DFT results

Task: estimate the r2SCAN with semicore states result for an In atom (bonded to 6 O at 2.10 to 2.31 Å) in amorphous InGaZnO4 (cooled at 3 K/ps) (defect-free, quenched sample 8) (remark: such values missed their lab check, which had only other elements; a learned potential made the glass).
Answer: ¹¹⁵In C_Q -292 MHz

Q: What does r2SCAN+rVV10 give for the band of the antisymmetric C-H stretch of CH3 bonded to N (the lower in wavenumber of 2 such; 5 modes per cell) at the reacting site after the step O-H* + HfCp(NMe2)3 → O-Hf(C5H5)(NMe2)2* + HNMe2 on α-cristobalite SiO2(101) surface with 4.9 single silanol groups per nm² (supercell cross-section 1.6 nm²) (remark: the product may have lower forms)?
A: The ⟨d⟩ of the stretching bonds is 1.100 Å and the Cartesian force constant of the bonded pair projected onto the bond axis is 27.9 eV/Å².